Computed values

* aqueous [CrO3(C2H5NO2)], tetrahedral, singlet, ligand bound by 1 carboxyl O, protonated at amine N; ligand, in any protonation state: glycinate: ωB97M-V/SMD//B3LYP-D4 with no outer waters partial charge on Cr from IAO population analysis 1.42 e, Knizia IAO charge on the glycinate ligand 0.39 e, mean q_IAO per oxo ligand -0.60 e, IAO charge on the most positive H 0.398 e